r2SCAN+rVV10 gives I4/mmm In(110) on P21/c La2SiO5(10-1) (remark: this method failed a lab check: work of separation) an interface separation energy of 0.56 J/m^2.
r2SCAN+rVV10 predicts that C2/c LuNbO4(110) on Fm-3m SrSe(100) has an interface separation energy of 0.96 J/m^2, a minimum distance across the interface d_min of 2.47 Å and an interface dipole potential step ΔV of -0.54 eV.
r2SCAN+rVV10 predicts that a Fm-3m PaN(111)/P6_322 Ni3N(10-11) stack has an interface separation energy of 5.21 J/m^2, a minimum distance across the interface d_min of 2.22 Å and a work function of PaN minus that of Ni3N of -1.37 eV.
r2SCAN+rVV10 gives a Fm-3m Ni(111)/R-3 Y6WO12(10-11) stack (remark: this method failed a lab check: work of separation) an interface separation energy of 1.59 J/m^2.
r2SCAN+rVV10 predicts that an Amm2 BaTiO3(010)/Pnma SrY2O4(001) stack has an interface separation energy of 1.80 J/m^2, a minimum distance across the interface d_min of 1.96 Å and an interface dipole potential step ΔV of 0.55 eV.
r2SCAN+rVV10 gives the Au(001)/ScB2(10−11) interface a work of interfacial separation per unit area of 2.96 J/m^2, a work of adhesion (capped at twice the metal surface energy) of 2.79 J/m^2, an equilibrium contact angle of 0 degrees and an equilibrium interfacial distance d_0 of 2.00 Å.
r2SCAN+rVV10 gives an Amm2 BaTiO3(010)/R-3c AlF3(10-14) stack an interface separation energy of 1.37 J/m^2, a minimum distance across the interface d_min of 1.82 Å and an interface dipole potential step ΔV of -3.05 eV.
r2SCAN+rVV10 predicts that a Fm-3m Rh(111)/I4/mcm W5Si3(101) stack has an interface separation energy of 5.41 J/m^2, a minimum distance across the interface d_min of 2.35 Å and a work function of Rh minus that of W5Si3 of 0.39 eV.
r2SCAN+rVV10 predicts that the Rh(001)/Sc2Si2O7(110) interface (remark: this method failed a lab check: a work of adhesion's change between two substrates) has a work of interfacial separation per unit area of 1.28 J/m^2, a work of adhesion (capped at twice the metal surface energy) of 1.28 J/m^2 and an equilibrium contact angle of 126 degrees.
r2SCAN+rVV10 predicts that a R3m InSe(0001)/P-3m1 HfS2(0001) stack has an interface separation energy of 0.22 J/m^2, a minimum distance across the interface d_min of 3.50 Å and an interface dipole potential step ΔV of -0.01 eV.
r2SCAN+rVV10 predicts that a Cmcm FeAl6(001)/P6_3/mmc PdTe(10-10) stack has an interface separation energy of 1.97 J/m^2, a minimum distance across the interface d_min of 2.44 Å and a work function of FeAl6 minus that of PdTe of -0.88 eV.
r2SCAN+rVV10 predicts that an I4mm Pb2ZrTiO6(110) [perovskite (100)]/F-43m BN(100) stack has an interface separation energy of 2.87 J/m^2, a minimum distance across the interface d_min of 1.38 Å and an interface dipole potential step ΔV of -1.15 eV.